Ga₅NP₃As (112̄0) surface (space group R3m, no. 160), 3.8 Å film | DFT (PBEsol) | electron affinity 3.64 eV